Simulation summary

Cu2Se (P21/c), wavelength: 980, thickness: 1500, diameter: 20, bias: 2, gap: HSE06, bands: hse06
functional: a photodiode's simulation (drift-diffusion, with HSE06's gap and carriers and r2SCAN+rVV10's spectrum)
photodiode cut-off frequency: 5.23 GHz
QE at 980 nm: 97 %
efficiency-bandwidth product: 5.06 GHz
J_sat: 695.8 A/cm²

double perovskite WMgBa2O6 (Fm-3m, #225)
functional: r2SCANh
net magnetization: 0.0 Bohr magnetons per atom

NiAs-type PbPt
functional: r2SCAN
modulus of elasticity in shear: 34 GPa
elastic modulus: 93 GPa

WSn2Se2 (P6_3/mmc, #194)
functional: rev-vdW-DF2
theoretical density: 7.66 g cm⁻³
decomposition energy ΔEd (compound minus competing phases): 113 meV per atom
DOS(EF): 0.17 per eV per atom

Ga2MgTe4 (R-3m, #166)
functional: r2SCAN
optical dielectric constant calculated with r2SCAN: 8.84

Zn2CuTlAs2S6 (I222, #23)
functional: r2SCAN
average volume per atom: 22 A^3/atom

ZrHf2B4N (01-15) (R-3m, #166)
functional: r2SCAN
surface formation energy: 2.8 J/m2

Dy10Se11S3 (P2/m)
functional: r2SCAN+rVV10
heat of formation: -2.2 eV per atom

BiMg2I (I-42d, #122)
functional: r2SCAN
modulus of elasticity in shear: 8 GPa
elastic modulus: 21 GPa

CsScSe2 (R-3m), temperature: 600, doping: 21
functional: scattering in proportion to the density of states in r2SCAN
Seebeck coefficient α with DOS-proportional scattering at an n-type doping level of 10²¹ cm⁻³ and 600 K: -43 μV K⁻¹
Seebeck coefficient at 600 K and a hole concentration of 10²¹ cm⁻³ with a scattering rate proportional to the density of states: 22 μV K⁻¹

CoNiAgO4 (P2_1, #4)
functional: r2SCAN
average volume per atom: 11 A^3/atom

Al4Be2Ni (Cmcm, #63)
functional: isotropic Eliashberg theory in r2SCAN
isotropic Eliashberg Tc (r2SCAN): 0.6 K